DFT results

Calculations on ruthenium (Ru) (Fm$\bar{3}$m) (stretched along [100] with all other stress components relaxed to a constant 8 GPa hydrostatic pressure, stress and strain in excess of their hydrostatic values) with DFT-r2SCAN (remark: past the first instability in r2SCAN) yield a true stress in tension at 10% strain of 33.9 GPa, a true stress in tension at 12.5% strain of 40.7 GPa, a true stress in tension at 15% strain of 46.4 GPa, a true stress in tension at 17.5% strain of 50.5 GPa, a true stress in tension at 20% strain of 53.1 GPa and a true stress in tension at 22.5% strain of 54.3 GPa.